Crystal & Case & Method & Remark & Result \\
\hline
a-Ta$_{2}$O$_{5}$ with OH coverage of 4.7 nm⁻² & Cl atom (in AlCl2; bonded to Al) of the adsorbed product of the step O-H* + AlCl3 → O-AlCl2* + HCl, θ = 0.79 nm⁻² & PBEsol ΔSCF on r2SCAN+rVV10 geometries & its lab check passed, but had no case like this; one small patch, and a learned potential made the glass; the surface is metastable, as it has a lower form; the product may have lower forms & Cl 2p3/2 core-level binding energy (CLBE, from the surface's pre-adsorption vacuum level, aligned to one measured peak) 202.95 eV \\
Si(001) with an overlayer of SiO$_{2}$ (model 2) & added Cl atom (bonded to 1 Si at 2.04 Å; 0.5 Å into the amorphous SiO2 from the interface) at a regular Si-Si bond with added Cl (charge 0; spin moment 1 μB; 1.0 Å into the Si from the interface) in a stack & r2SCAN ΔSCF on HSE06 geometries & atoms' shifts narrowly missed their lab check; one small model of the interface; the mean of any spin-split line; the named bond stays whole, and another breaks & Cl 2p3/2 BE (vs. Si VBM, calibrated to one measured peak) 199.03 eV \\
pristine InP(110) & Cl atom (in Cl2HSi; bonded to Si; one of 2 alike) of reacted SiHCl3 (split into Cl2HSi (on P) and Cl (on In)), θ = 0.68 nm⁻² & HSE06 ΔSCF on r2SCAN+rVV10 geometries & its lab check passed, but had no case like this; other products may be lower & Cl 2p3/2 core-level binding energy (CLBE, from the surface's pre-adsorption vacuum level, aligned to one measured peak) 205.00 eV \\
amorphous HfO$_{2}$ surface with F at an areal density of 6.7 atoms/nm² & Cl atom (bonded to B) of intact adsorbed BCl3, θ = 0.84 nm⁻² & r2SCAN ΔSCF on r2SCAN+rVV10 geometries & its lab check passed, but had no case like this; one small patch, and a learned potential made the glass; the surface is metastable, as it has a lower form & Cl 2p3/2 core-level binding energy (CLBE, from the surface's pre-adsorption vacuum level, aligned to one measured peak) 204.55 eV \\
a-Al$_{2}$O$_{3}$ with OH coverage of 7.2 nm⁻² & Cl atom (in Cl5Si2; bonded to Si; one of 5 alike) of the adsorbed product of the step O-H* + Si2Cl6 → O-Si(SiCl3)Cl2* + HCl (SiCl3 = trichlorosilyl), θ = 0.90 nm⁻² & r2SCAN ΔSCF on r2SCAN+rVV10 geometries & its lab check passed, but had no case like this; one small patch, and a learned potential made the glass; the surface is metastable, as it has a lower form; the product may have lower forms & Cl 2p3/2 core-level binding energy (CLBE, from the surface's pre-adsorption vacuum level, aligned to one measured peak) 205.28 eV \\
pristine tantalum (110) substrate & Cl atom (in Cl3Ta; bonded to Ta) of reacted TaCl5 (split into Cl3Ta (on Ta) and 2 × Cl (on Ta)), θ = 0.81 nm⁻² & RPBE ΔSCF on r2SCAN+rVV10 geometries & its lab check passed, but had no case like this; other products may be lower & Cl 2p3/2 core-level binding energy (CLBE, Fermi-level reference, aligned to one measured peak) 198.68 eV \\
Si(100)-2×1 surface saturated with H–Si–Si–OH dimers, all oriented the same way within a row & Cl atom (bonded to Si of the surface) of reacted SnCl4 (split into Cl3Sn (on Si) and Cl (on Si)), θ = 0.85 nm⁻² & r2SCAN ΔSCF on r2SCAN+rVV10 geometries & its lab check passed, but had no case like this; the surface is metastable, as it has a lower form; other products may be lower & Cl 2p3/2 core-level binding energy (CLBE, from the surface's pre-adsorption vacuum level, aligned to one measured peak) 203.72 eV \\
pristine rhodium (111) substrate & Cl atom (bonded to Si, and to Rh of the surface; one of 3 alike) of intact adsorbed SiHCl3, θ = 1.01 nm⁻² & r2SCAN ΔSCF on r2SCAN+rVV10 geometries & its lab check passed, but had no case like this; at best metastable, as a reacted form is lower & Cl 2p3/2 core-level binding energy (CLBE, Fermi-level reference, aligned to one measured peak) 200.49 eV \\
pristine tungsten (110) substrate & Cl atom (bonded to 3 W of the surface) of reacted SiH3Cl (split into SiH3 (on W) and Cl (on W)), θ = 0.88 nm⁻² & RPBE ΔSCF on r2SCAN+rVV10 geometries & its lab check passed, but had no case like this; other products may be lower & Cl 2p3/2 core-level binding energy (CLBE, Fermi-level reference, aligned to one measured peak) 199.66 eV \\
bare TiN(100) & Cl atom (bonded to Al, and to Ti of the surface; one of 2 alike) of intact adsorbed AlMeCl2, coverage 0.86 per nm² & RPBE ΔSCF on r2SCAN+rVV10 geometries & its lab check passed, but had no case like this & Cl 2p3/2 core-level binding energy (CLBE, Fermi-level reference, aligned to one measured peak) 200.05 eV \\
pristine GaAs(110) & Cl atom (in Cl2HSi; bonded to Si; one of 2 alike) of reacted SiHCl3 (split into Cl2HSi (on As) and Cl (on Ga)), θ = 0.74 nm⁻² & HSE06 ΔSCF on r2SCAN+rVV10 geometries & its lab check passed, but had no case like this; other products may be lower & Cl 2p3/2 core-level binding energy (CLBE, from the surface's pre-adsorption vacuum level, aligned to one measured peak) 204.86 eV \\
Si-terminated bare CoSi$_{2}$(111) surface (outermost trilayer Si-Co-Si) & Cl atom (bonded to Si of the surface) of reacted MoOCl4 (split into Cl2MoO (on Co and Si), Cl (on Si) and Cl (on Co and Si)), θ = 0.91 nm⁻² & RPBE ΔSCF on r2SCAN+rVV10 geometries & its lab check passed, but had no case like this; other products may be lower & Cl 2p3/2 core-level binding energy (CLBE, Fermi-level reference, aligned to one measured peak) 198.38 eV \\